Calculated properties

We ran rev-vdW-DF2//r2SCAN+rVV10 on the reaction CH3* + H* → CH4(g) (recombinative desorption) at two bonded surface atoms (Ga-CH3 and N-H) on otherwise adsorbate-free GaN(10-10) surface (surface cell area 1.32 nm²) (remark: not checked against measurements) and found that its reaction energy to the separated products is 1.50 eV, its pre-desorption reaction energy (to adsorbed products) is 1.30 eV and its desorption energy E_des (gaseous product) is 0.19 eV.
When the dissociation of Al(CH3CH(CH2)CH3)Cl* into AlCl* and CH3CH(CH2)CH3* on Al/Sc-terminated Al3Sc(111) is calculated with RPBE//rev-vdW-DF2 (remark: this method puts whole depositions too far uphill), the reaction energy at infinite separation of the adsorbed species is 0.41 eV.